DFT results

VSnS2Se2 in P2/m, sheet, 1 layer; MS0; vacuum work function: 5.69 eV
Pt5V4Nb(1 1 0) in P4/mmm, thickness t = 7.6 Å; HSE06 hybrid DFT; DOS within ~0.2 eV of EF: 0.817 states/eV per atom
TeSe(0 0 1) in P212121, thickness t = 5.6 Å; HSE12s; computed smallest direct gap: 1.538 eV; vs lab value: bulk Se0.5Te0.5 (alloy, P3121): optical gap 0.75 eV (approximate, nominal composition, optical absorption)
alpha-As2Te3 in C2/m, substitutional gallium on the arsenic site (Ga(As)) (6-fold site), 1 of 12 replaced; r²SCAN+rVV10 (remark: doubtful: two programs disagree under rev-vdW-DF2); unit-cell parameter a: 14.64 angstrom
Bi2S2Se in Immm, (010) surface, 5.5 Å film; N12-SX; computed smallest direct gap: 2.033 eV
Sn3La5Cl in P63/mcm; r2SCAN meta-GGA; DOS within ~0.4 eV of EF: 0.745 states/eV per atom
PdIrBaO6(11-20) in P312, thickness t = 5.2 Å; HSE06 hybrid DFT (remark: doubtful: it includes the strain energy of another functional's geometry); surface energy: 0.95 J m⁻²
BeBaPH(11-20) in P3m1, thickness t = 13.9 Å; HSE06 hybrid DFT; slab thickness between the outermost nuclei: 13.93 angstrom; shortest interatomic contact: 1.436 angstrom
Mg4La2PtPd in Amm2; GGA-PBEsol; Debye temperature ΘD from the average sound velocity: 254.0 K
OsLi2Cl6 in R-3; rVV10; DOS within ~0.2 eV of EF: 0.635 states/eV per atom; spin polarization near the Fermi level: -99.97 %; G_VRH: 11.48 GPa; Hill-averaged Young's modulus: 29.24 GPa; C11: 50.99 GPa; C12: 15.63 GPa
ordered In0.5Ga0.5Te in P-3m1, two-dimensional crystal, 2 layers thick; MS-B86bl; computed bandgap: 1.08 eV
Zn4Ca3 in C2/m, substitutional lithium on the zinc site (Li(Zn)) (8-fold site), 1 of 20 replaced; SG4; DOS within ~0.4 eV of EF: 0.692 states/eV per atom
CuBC4N4 in P-43m, Ir substituting for Cu, 1 in 4; DD-RSH-CAM; computed largest energy gap near the Fermi level: 5.574 eV; computed gap between the highest occupied and lowest unoccupied levels: 5.574 eV
ordered Sn0.3125Ge0.375Si0.3125 in P1; r2SCAN meta-GGA; unit-cell parameter a: 4.146 angstrom; cell length b: 7.207 angstrom; c-axis lattice parameter: 14.23 angstrom
AlZr4C2Sb(11-20) in P-6m2, thickness t = 8.3 Å; GGA-PBEsol; surface energy: 1.97 J m⁻²
SnPd2Sc2(1 0 0) in P4/mbm, thickness t = 15.0 Å; HSE06 hybrid DFT; vacuum work function: 3.39 eV
ordered Cd0.25Zn0.75S(0 1 0) in Pmn21, thickness t = 13.4 Å; PET-MAD-S 1.6 (machine-learned potential); surface energy: 0.58 J m⁻²
Mg2Cd2S3Se in Cm, neutral Mg vacancy (next to 3 S and 1 Se), 32-atom cell; MGGAC; total magnetization of the cell: 1.999 μ_B; largest on-site spin moment: 0.320 μ_B
AlCuPd2(1 0 0) in I4/mmm, thickness t = 10.0 Å; PET-MAD-S 1.6 (machine-learned potential); surface energy: 1.68 J m⁻²
Sn2Ru in I4/mcm; r2SCAN meta-GGA; DOS within ~0.4 eV of EF: 0.623 states/eV per atom; G_VRH: 68.96 GPa; Hill-averaged Young's modulus: 176.4 GPa; C11: 233.3 GPa; C12: 86.04 GPa; C13: 85.64 GPa
AuPd4Nb5 in P4/mmm; HSE06 hybrid DFT; computed bandgap: 0.00 eV
SnNi8As2(0 0 1) in P-1, thickness t = 12.0 Å; HSE12s; DOS within ~0.2 eV of EF: 0.448 states/eV per atom
Zr2Hf5N7 in I4/mmm; r²SCAN+SOC; formation energy from the elements: -1.90 eV atom⁻¹
Co4HfAs2 in P42/mnm; GGA-PBEsol; formation energy from the elements: -0.45 eV atom⁻¹
SnS2 in I-42d, substitutional antimony on the tin site (Sb(Sn)), 1 of 10 replaced; r2SCAN meta-GGA; unit-cell parameter a: 5.926 angstrom; c-axis lattice parameter: 9.942 angstrom; mean distance between the dopant and its 4 nearest neighbours: 2.510 angstrom; per-atom volume change ΔV/V0: 1.056 %
Ta2Ti3C4 in C2/m, substitutional molybdenum on the tantalum site (Mo(Ta)), 1 of 6 replaced; r²SCAN+SOC; ΔE_sub: 0.88 eV
TiW2Mo4Al in R-3m, Fe substituting for Mo (next to 1 Al, 3 Ti and 4 W), 1 in 16; r²SCAN+SOC; DOS within ~0.4 eV of EF: 0.753 states/eV per atom
ordered Hf0.5Ti0.5TaO4 in Cm, neutral missing tantalum atom (v(Ta)) (site 1 of 2), 36-site supercell; AM05; DOS within ~0.4 eV of EF: 0.161 states/eV per atom
Mn2TaS6 in C2/m; PBEsol+DMFT; maximum long-time d-shell magnetic moment in the paramagnetic phase: 2.753 μ_B; maximum instantaneous local moment of a d shell: 3.066 μ_B
Sr3Al2Ge4 in C2/m, (110) surface, 7.9 Å film; GGA-PBEsol; vacuum work function: 3.06 eV
V2TiHf4N7 in R3m, substitutional zirconium on the hafnium site (Zr(Hf)) (site 4 of 4), 25% Zr substitution; PBEsol+DMFT (remark: not the ground state); maximum long-time d-shell magnetic moment in the paramagnetic phase: 1.905 μ_B; maximum instantaneous local moment of a d shell: 2.410 μ_B
ZrCuGe in Pnma, Sc substituting for Zr, 1 in 8; r²SCAN+SOC (remark: doubtful: it includes the strain energy of another functional's geometry); ΔE_sub: -0.07 eV